First-principles data

tetragonal NbB (I41/amd, #141) was studied in r²SCAN, where its shear modulus equals 201 GPa and its Young's modulus equals 485 GPa.